First-principles data

At the PBE level, Mn3Ti2Si3 (Ima2) shows a net spin moment of 0.18 μ_B/atom.
According to r2SCAN, CsCl-type FeCo has a net spin moment of 2.44 μ_B/atom. As measured, FeCo (Pm-3m) has a saturation moment per atom of 2.4 μB (nearly complete atomic order).